- SbFeO<sub>3</sub> (P4mm): DFT-PBEsol (remark: not the ground state) density 5.837 g/cm³, lattice constant a 3.634 Å, lattice constant c 4.861 Å, mean distance from the Fe site to its 6 nearest neighbours 2.154 Å
- WB2 (R-3m): DFT-PBEsol density 12.54 g/cm³, mean distance to the nearest neighbour 1.932 Å, lattice constant a 3.002 Å, lattice constant c 20.93 Å, mean distance from the W site to its 10 nearest neighbours 2.336 Å; vs expt.: WB2 (hexagonal): density = 12.75 g/cm³
- MnNa<sub>2</sub>Cl<sub>4</sub> (Pbam), spins alternating (010) planes: DFT-PBE density 2.496 g/cm³, mean distance to the nearest neighbour 2.619 Å; vs expt.: MnNa2Cl4 (Sr2PbO4 type, Pbam): density = 2.53 g/cm³ (single crystal, flotation in toluene)
- Pb2GeSi (C2/m): DFT-r2SCAN density 6.973 g/cm³, mean distance to the nearest neighbour 2.553 Å, lattice constant a 7.894 Å, lattice constant b 9.027 Å, lattice constant c 6.887 Å, β of the conventional cell 90.25 °
- SnZrHfS<sub>6</sub> (P3m1): DFT-PBE density 4.910 g/cm³, mean distance to the nearest neighbour 2.639 Å, lattice constant a 4.474 Å, lattice constant c 11.33 Å, mean distance from the S site to its first shell of neighbours 2.987 Å
- Fe<sub>3</sub>N<sub>4</sub> (Fd-3m): DFT-PBEsol density 6.054 g/cm³, mean distance to the nearest neighbour 1.815 Å, lattice constant a 7.887 Å, mean distance from the N site to its 4 nearest neighbours 1.895 Å
- W<sub>3</sub>Hf<sub>3</sub>Si<sub>2</sub>C<sub>4</sub> (P3m1): DFT-PBEsol density 12.77 g/cm³, mean distance to the nearest neighbour 2.270 Å, lattice constant a 3.160 Å, lattice constant c 17.91 Å, mean distance from the Si site to its 12 nearest neighbours 2.941 Å
- TaLaBa<sub>2</sub>O<sub>6</sub> (P4/mmm): DFT-PBE density 6.739 g/cm³, mean distance to the nearest neighbour 2.287 Å, lattice constant a 4.389 Å, lattice constant c 8.834 Å, mean distance from the La site to its 6 nearest neighbours 2.297 Å